DFT results

Calculations on beryllium cadmium mercury telluride (BeCdHgTe₃) (space group Cm) with DFT-LDA yield a theoretical minimum direct band gap of 0.544 eV.
Measurements on unstrained C (diamond, Fd-3m) find a thermal conductivity of 2000 W/(m K) (type I). Calculations on cubic diamond (C) (sheared by +3% between the [110] and [001] axes) with r2SCAN meta-GGA yield a lowest optical phonon frequency at Γ (imaginary shown as negative) of 1282 cm-1, a mean phonon thermal conductivity κph at a temperature of 300 K of 2295 W/mK and a direction-averaged lattice contribution to the thermal conductivity at 300 K with every element isotopically pure of 3281 W/mK.
With rev-vdW-DF2, we obtain for In2AlGaSe4 (space group C2) (remark: doubtful: the cell and its end members may not have kept one structure) a mixing energy relative to InGaSe₂ and InAlSe₂ in the C2/c structure of 1.595 meV per atom.
Calculations on barium silicide (BaSi₂) (space group P4₃32) (-1.2% biaxial strain parallel to (001)) with DFT (PBEsol) yield an energy relative to the unstrained structure of 2.128 meV per atom and an average in-plane stress (σxx + σyy)/2 (tensile > 0) of -1.127 GPa.
With MACE-MPA-0 (machine-learned potential), we obtain for intermetallic HfNi₅ (space group Cmmm) a V/N of 12.3 Å³ per atom.
With HISS+SOC, we obtain for ordered GaTe₀.₇₅Se₀.₂₅ (space group P3m1) (sheared by +0.75% between the [0001] and [112̄0] axes) a theoretical bandgap of 1.24 eV.
With r2SCAN meta-GGA, we obtain for intermetallic HfPtPdAu (space group I4̄m2) an enthalpy of formation of -0.86 eV per atom.
With SevenNet-l3i5 (machine-learned potential), we obtain for RbKCaPbO4 (space group P2/m) a B0 of 64 GPa.
Calculations on matlockite-type SrFBr with DFT (PBEsol) yield a theoretical minimum direct band gap of 5.021 eV.
With DFT (PBEsol), we obtain for barium iron lead oxide (Ba₃Fe₂PbO₉) (space group P3̄m1) (remark: not the ground state) a lattice parameter a of 5.682 angstrom, a c of 7.015 angstrom, a ρ_calc of 7.407 g/cm^3 and an avg. NN distance rNN of 2.104 angstrom.
With HSE06 hybrid DFT, we obtain for iron cobalt germanide (Fe₃Co₄Ge) (space group P4/mmm) (at p = 2 GPa) a lowest optical phonon frequency at Γ (imaginary shown as negative) of 170.9 cm-1.
With RPA@r2SCAN, we obtain for zinc tin oxide (Zn₂SnO₄) (space group Cmmm) an enthalpy of formation of -1.77 eV per atom.
Calculations on Cu₃GeS₄ (space group I4̄2m) with r2SCAN meta-GGA yield an enthalpy of formation of -0.45 eV per atom.
With HLE17, we obtain for BSi₂As (space group I4̄2d) (remark: doubtful) a conduction-band effective mass of 0.35 mₑ.
Calculations on strontium palladium oxide (SrPdO₃) (space group C2/m) (+1% biaxial strain parallel to (010)) with SOGGA11 yield a ⟨ε∞⟩ of 5.306 and a direction-averaged n(0) of 2.304.
Calculations on intermetallic InSn₇ (space group I4̄2m) with DFT (PBEsol) yield an average DOS within approximately ±0.2 eV of the Fermi level of 0.448 states/eV per atom.